bare Ru(0001), surface Ru atom (bonded to 9 Ru, and to C of the adsorbate; level with the adsorbate-free surface's top heavy atom; one of 3 alike) beside reacted AlMe2Cl (split into CH3Al (on Ru), CH3 (on Ru) and Cl (on Ru)), coverage 0.99 per nm²
functional: RPBE ΔSCF on r²SCAN+rVV10 geometries
remark: its lab check passed, but had no case like this; other products may be lower
Ru 3d5/2 binding energy (referenced to the Fermi level, calibrated to one measured line): 279.79 eV
ruthenium 3d5/2 core-electron binding energy shift (ΔCEBE) from the same level in the substrate: -0.20 eV

m-HfO2, interstitial tantalum atom (Ta_i), net magnetization 0 μB (q = +3), 1 μB (q = +2)
functional: DD-r²SCAN
remark: the spin is unsure
mass-weighted structural difference ΔQ = (Σ m_i ΔR_i²)^½ between charge states +3 and +2: 2.82 amu^½ Å
largest atomic displacement between the +3 and +2 charge states: 0.17 Å

zinc-blende BP (F-43m), Be on B's site, charge -1, no free-carrier scattering
functional: HSE06 (partly with r²SCAN force constants) + T-matrix and Boltzmann transport
remark: the same calculation in r2SCAN missed its lab check on dopants that give free carriers
lattice thermal conductivity (LTC) with 1 × 10^17 defects/cm^3 at T = 300 K: 535 W/m-K
phonon heat conductivity for 1 × 10¹⁸ defects per cubic centimetre at 300 K: 532 W/m-K
phonon thermal conductivity at 300 K and a defect density of 1 × 10¹⁹ cm⁻³: 505 W/m-K
lattice thermal conductivity κ_L (300 K, 1e20 defects/cm³): 375 W/m-K
phononic thermal conductivity at 300 K with 1 × 10²¹ defects per cubic centimetre: 175 W/m-K

gas-phase dissociative electron attachment e⁻ + InH(OMe) → InH⁻ + OCH3
functional: CCSD(T)//ωB97X-D3(BJ)
remark: not checked against measurements
thermochemical onset at 0 K: 1.53 eV